DFT results

When YScIn2N4 (Pmmm, No. 47) (under uniaxial strain of +2% in the [001] direction) is calculated with PBEsol, the lattice constant a is 3.278 Å, the lattice constant b is 4.675 Å, the lattice constant c is 6.716 Å, the density is 6.770 g/cm³, the mean distance to the nearest neighbour is 2.310 Å and the shortest distance from N to its first shell of neighbours is 2.280 Å.

We ran PET-OMat-S (machine-learned potential) on HfNb2CN2 (C2/m, No. 12) and found that its bulk modulus is 265 GPa.

When WMoRuCo (Pmmm, No. 47) is calculated with PET-OMat-S (machine-learned potential), the energy of formation is 0.05 eV per atom.

We ran PBEsol on La2NiZnSb4 (P-4m2) (-0.8% biaxial strain in the (110) plane) and found that its lattice constant a is 4.316 Å, its lattice constant c is 10.24 Å, its density is 7.738 g/cm³, its mean distance to the nearest neighbour is 2.883 Å, its shortest distance from Ni to its first shell of neighbours is 2.654 Å and its longest distance from Ni to its first shell of neighbours is 2.654 Å.